LiPa3O8 (Pm-3m); r²SCAN; ΔEf -3.7 eV atom⁻¹
BaPb2Bi2 (R-3m, No. 166); r2SCAN+rVV10; shear modulus of elasticity 18 GPa; Young's modulus 44 GPa
ZrSnO4 (Cmmm), interstitial Fe; the study of a defect (r2SCAN, against HSE06's band edges); mid-gap defect formation energy in the most favourable chemical-potential limit 0.04 eV; formation energy of the interstitial with the Fermi level at midgap, referenced to the pure element -0.04 eV
Ca2In2O5 (110) surface (Pnma, No. 62); r²SCAN; surface energy per unit area 1.4 J m⁻²
tetragonal La2CoO4 (I4/mmm, No. 139); r²SCAN; calculated density 7.00 g/cm3; atomization energy per atom 6.36 eV atom⁻¹
BiZr2O2 (P-3m1, No. 164); r2SCAN+rVV10; bulk modulus B 144 GPa
Zn2GeS4 (I-42m, No. 121); HSE; calculated min. direct gap 3.60 eV; calculated SOC-corrected band gap 3.58 eV; calculated density 3.63 g/cm3; decomposition energy ΔEd (compound minus competing phases) 17 meV per atom
V4Ge2C (Pbam, No. 55); r²SCAN; shear modulus of elasticity 107 GPa; Young's modulus 270 GPa